DFT results

PET-OMat-S (machine-learned potential) predicts that intermetallic BaMgAu2Ga (I-4m2, tetragonal) has a lowest optical phonon at the zone centre (negative if imaginary) of 56.25 cm⁻¹. HSE06 predicts that BaMgTl2Cl6 (R-3) has a lowest optical phonon at the zone centre (negative if imaginary) of 36.04 cm⁻¹. r²SCAN gives intermetallic Rh2In2Sn (P-3m1, trigonal) (ε_biax = +3% in the (0001) plane) a lowest optical phonon at the zone centre (negative if imaginary) of 90.60 cm⁻¹. PET-OMat-S (machine-learned potential) predicts that Cu2YBiO6 (copper yttrium bismuth oxide) (R3, rhombohedral) has a lowest optical phonon at the zone centre (negative if imaginary) of 123.2 cm⁻¹.